Calculated properties

* BaIr2Ga5 (Immm): PBEsol volume 19.3 Å³ per atom
* MgHg2S3 (Cc): SevenNet-l3i5 (machine-learned potential) volume 25.8 Å³ per atom
* CsKRhF6 (P3m1): HSE06 net magnetic moment 0.11 μB per atom
* Nb6FeBi2 (P-62m): r²SCAN-L formation energy 0.15 eV per atom